DD-PBE0 on HSE06 geometries predicts that a Sb dopant on a Sn site complexed with a Ga dopant on a Sn site (Sb_Sn–Ga_Sn) in rutile SnO2 (charge +1, spin 1/2, about Cs symmetry, nucleus: Sb with 6 O at 1.97 to 2.01 Å, part of the defect, 4.88 Å from the atom with the most spin) has a quadrupole coupling eQVzz/h of ¹²¹Sb of 73.7 MHz and a net spin on the atom (in its Voronoi cell) of 0.000 electrons.